Simulation summary

CsCl-type LaIn [#221]
functional: HSEsol+SOC
electronic density of states near the Fermi level (within about 0.2 eV): 0.313 states/eV per atom
mean Fermi velocity ⟨vF⟩: 5.132 10⁵ m/s
G_Hill: 26.44 GPa
E_VRH: 68.49 GPa
elastic tensor component C11: 70.23 GPa
elastic tensor component C12: 48.37 GPa